MN12-SX run on Ca2Al2Te5 [P-3m1] finished: electron effective mass m* = 0.20 m_e
PBEsol run on Ni2AgCu5 [C2/m, #12], +2% biaxial strain in (010), no Poisson relaxation (remark: doubtful: the average over energy may be far from the value at the Fermi level itself, and can even change the other way) finished: DOS near E_F (about ±0.2 eV) = 0.570 states/eV per atom